Q: What does r2SCAN+rVV10 give for Ru2Se3S (R-3)?
A: The shear elastic modulus is 108 GPa and the modulus of elasticity is 266 GPa.

Task: estimate the DFT (r2SCAN) result for the (001) surface of HfTiN2 (P4/mmm).
Answer: surface formation energy 1.63 J/m²

Task: estimate the Boltzmann equation in r2SCAN+U result for MgNiO2 (R-3m) (temperature: 300).
Answer: r2SCAN+U BTE mode-averaged phonon linewidth normalized by frequency at 300 K 1.07 % and κC/(κP + κC) at T = 300 K (r2SCAN+U phonon BTE) 0.99 %

Task: estimate the r2SCAN+rVV10 result for HgK2SnTe6Zn2 (C2/c).
Answer: formation energy per atom -0.61 eV/atom